diamond-cubic germanium in Fd-3m, point defect Co(Ge), at the measured lattice, charge 0, spin 1/2, about C3v symmetry, nucleus: Ge with 4 Ge at 2.44 to 2.46 Å, 3.99 Å from the atom with the most spin, mean of 3 alike by PBEsol on HSE06 geometries (remark: another electronic state than HSE06's; may be spin-contaminated; the isotropic part lacks core polarization) → isotropic ⁷³Ge hyperfine coupling a -7.42 MHz, axial ⁷³Ge hyperfine coupling b (A∥ = a + 2b) -0.24 MHz